1. LuCoSn (Pnma): DFT (r2SCAN) log moment slope with log volume 1.63, hydrostatic bulk modulus 79.7 GPa
2. Sn3NiBa (#107): DFT (r2SCAN) elastic constant (C11) 103 GPa, elastic constant (C12) 43.4 GPa, elastic constant (C13) 40.3 GPa, elastic constant (C33) 104 GPa, elastic constant (C44) 36.4 GPa, elastic constant (C66) 39.1 GPa
3. SnGaNb4C2 (#187): DFT (r2SCAN) mean Bader charge (Nb) 1.28 e, mean Bader charge (Ga) -0.71 e, mean Bader charge (Sn) -0.65 e, mean Bader charge (C) -1.87 e
4. Ga3FeSc8 (#186): DFT (r2SCAN) theoretical band gap 0.0 eV
5. Sc4C2TeSe (P-6m2): hybrid DFT (HSE06) theoretical band gap 0.0 eV
6. CeTeO5 (#15): DFT (r2SCAN) volume 14 Å³ per atom
7. AgSiF5 (#15): DFT (r2SCAN) elastic constant (C44) 15.6 GPa, elastic constant (C55) 32.9 GPa, elastic constant (C66) 1.6 GPa, elastic constant (C15) 11.3 GPa, elastic constant (C25) -3.9 GPa, elastic constant (C35) 19.8 GPa
8. Sc3BSb (#221): DFT (r2SCAN) nearest neighbours (Sc–B) 2.31 Å, nearest neighbours (Sc–Sb) 3.27 Å
9. MgPb2Na2O6 (#12): DFT (r2SCAN) distance to the next valence band 0.04 eV
10. Zn3LuP3 (#194): hybrid DFT (HSE06) theoretical band gap 0.9 eV
11. Ba4Bi3ScO12 (Im-3m): DFT (r2SCAN) absorption of a small sphere in water (400 to 700 nm) 9.8 μm²/μm³, absorption of a small sphere in water (700 to 1350 nm) 3.2 μm²/μm³
12. Ca4Pd7Au6 (Im-3m): DFT (r2SCAN) bulk modulus 103 GPa
13. AlAu5 (#12): DFT (r2SCAN) permittivity at 633 nm (ε1) -15, permittivity at 633 nm (ε2) 9.5
14. VFe3Rh4 (Pmma): DFT (r2SCAN) field gradient Vzz (V) -2.50 ×10²¹ V/m², field gradient's asymmetry (V) 0.04, quadrupole coupling size (V) 3.14 MHz, highest NQR line (V) 0.673 MHz
15. SnNi2Sc2 (#65): DFT (r2SCAN) wavelength (dip in reflectance) 550 nm, reflectance (dip in reflectance) 47 %
16. CuNi3Ca2 (#166): DFT (r2SCAN) absorption of a small sphere in water (400 to 700 nm) 22 μm²/μm³, absorption of a small sphere in water (700 to 1350 nm) 4.8 μm²/μm³